{"formula": "beta-YDS", "sg": "C2/m, #12", "xc": "hybrid DFT (HSE06)", "net moment [μB/atom]": 0.00}
{"formula": "rhombohedral CaAl2Sb2O7", "sg": "R32, #155", "xc": "hybrid DFT (HSE06)", "net moment [μB/atom]": 0.00}